First-principles data

Ca2Mo3O8 [P63mc, #186] by HSE06 hybrid DFT => cell volume per atom 12.5 Å³/atom
TiMo2 [Cmmm] by r2SCAN meta-GGA => net spin moment 0.00 Bohr magnetons per atom
Y4Ga2O9 [P21/c, #14], (100)-oriented surface by r2SCAN meta-GGA => surface energy γ 1.18 J/m2
NiRhCu2ZnAl3 [R3m, #160], (0001)-oriented surface by r2SCAN meta-GGA (remark: on the first side of (0001), next to Cu) => energy barrier for dissociating gaseous H2 on the surface (r²SCAN) 0.43 eV, r2SCAN H2* dissociation barrier 0.63 eV, E_TS for H2 dissociation in r2SCAN 0.43 eV
Ca2TaSbO7 [Imma, #74] by r2SCAN meta-GGA => rigidity modulus 108 GPa, elastic modulus (E) 265 GPa
Ba2Ca3O(O2)4 [C2, #5], (201)-oriented surface by r2SCAN meta-GGA => ionization potential 4.40 eV
SiSe [Cmc21] by HSE06 hybrid DFT => computed min. direct gap 1.55 eV, computed band gap with SOC 1.44 eV
CaPd9Hg2 [I4/mmm, #139], (001)-oriented surface by r2SCAN meta-GGA => surface energy γ 1.31 J/m2
NaTaN2 [Pmmn, #59], (010)-oriented surface by r²SCAN+rVV10 => surface energy γ 0.90 J/m2
Sc3Ag2Zn2 [Immm, #71], (112)-oriented surface by r2SCAN meta-GGA => surface energy γ 1.20 J/m2
Ta33Zn7 [P21/m] by r2SCAN meta-GGA => enthalpy of formation 0.03 eV per atom
BaLa2Fe2O7 [I4/mmm, #139] by r²SCAN+U => enthalpy of formation -2.89 eV per atom
LiMo3Re3Te8 [P1, #1] by HSE06 hybrid DFT => computed min. direct gap 1.26 eV
CsNaBa2Hg2Te2Se2F2 [Cm] by r²SCAN+rVV10 => enthalpy of formation -1.86 eV per atom
Cs4In3AlTe8 [Cc, #9] by r²SCAN+rVV10 => net spin moment 0.00 Bohr magnetons per atom
Ba4CaZnSe2O12 [R-3m, #166] by the study of doping limits (r²SCAN, against HSE06's band edges) => VBM-referenced Fermi energy at the hole-doping limit 1.22 eV, n-type doping limit (E_CBM − E_F) 0.59 eV, lower of the n-type and p-type doping limits 0.59 eV